Compound; Space group; System; Functional; Result
GeSSe; P3m1; (0001) in-plane biaxial strain of -1.6%; PBE+D3; "energy relative to the unstrained cell 4.832 meV/atom; mean in-plane stress, positive in tension -2.400 GPa"
MoNb₃S₇Se; P3m1; -; PBE+D3(BJ); formation energy -1.07 eV per atom
Zr₂ScKO₆; Amm2; -; PBE; computed band gap 3.39 eV
OsLiO₃; R3̄c; (0001) in-plane biaxial strain of -1.5%; LDA; density of states within about 0.2 eV of the Fermi level 0.544 states/eV per atom